| formula | space group | case | functional | result |
|---|---|---|---|---|
| LuNiCd5 | Cmcm | - | GGA-PBEsol | full-QHA αV/3 at 300 K (PBEsol) 22.6 ppm/°C; magnitude ratio of negative to positive mode contributions to the CTE at 300 K (PBEsol) 0.0 %; mismatch between the PBEsol mean linear thermal expansion coefficient at 300 K and 21 × 10⁻⁶ K⁻¹ 1.5 ppm/°C |
| NaOs₂O₂Br₆ | No. 71 | - | r²SCAN | minimum ħω_p over polarizations 0.46 eV; solar absorptance of a flat surface 67 %; plasmonic quality factor −ε1/ε2 at 633 nm 0.00; reflectance at 633 nm 32 %; daylight transmittance at a film thickness of 10 nm 72 % |
| HgHCO₂ | No. 12 | - | the Bethe-Salpeter equation (on r2SCAN's bands) | lowest singlet exciton binding energy from the Bethe–Salpeter equation 1.022 eV; E(first bright exciton) − E(S1) 74 meV; energy of the first non-dark singlet exciton relative to the lowest singlet 74 meV; total oscillator strength per unit volume of the lowest-energy bright exciton 3.51 per nm³; oscillator strength of the first bright exciton along its strongest polarization direction 10.5 per nm³; singlet–triplet energy gap ΔEST 447.0 meV |
| CsBa4Nb3O12 | R-3m | window: 120 400 | r²SCAN | highest Γ-point phonon frequency without LO–TO splitting 886 1/cm |
| K2CuCl3 | Pnma | - | r2SCAN+rVV10 | density ρ 2.75 g/cm³; energy relative to competing phases 0 meV atom⁻¹; cohesion energy 3.39 eV per atom |
| YSnP₂ | No. 123 | - | r²SCAN | E_form -0.85 eV per atom |
| SrMgSbH | P3m1 | - | r2SCAN, of the electrons alone, at long wavelengths | refractive index 2.769; optical birefringence 0.165 |
| Ge3(BO3)2 | R-3c | - | r2SCAN+rVV10 | calculated direct band gap 3.55 eV |